Calculated properties

[rev-vdW-DF2//r2SCAN+rVV10] SiHMe3 adsorbed on bare GaAs(110), coverage 0.74 per nm², intact (remark: the same calculation in r2SCAN+rVV10 missed its lab check): E_slab+ads − E_slab − E_ads,free = -0.56 eV
[ωB97M-V/SMD//B3LYP-D4] oxidation of the Si–Ge bond in the SiGe cluster model Si(OH)F2-GeH3 by H2O2 in aqueous solution, 3 extra explicit H2O, [etchant] = 1 M, multistep oxidation pathway (remark: this method missed its lab check; ωB97M-V's barriers for Ge and SiGe are far above those from measured etch rates): gas-phase electronic contribution to the activation free energy at 25 °C = -6.6 kJ mol⁻¹, continuum solvation component of the Gibbs free energy barrier at 25 °C = 15.9 kJ mol⁻¹, contribution of the zero-point energy change to the free energy of activation at 25 °C = 3.6 kJ mol⁻¹, ΔH_therm contribution to ΔG‡(25 °C) = -3.3 kJ mol⁻¹, −TΔ‡S (25 °C) = 60.0 kJ mol⁻¹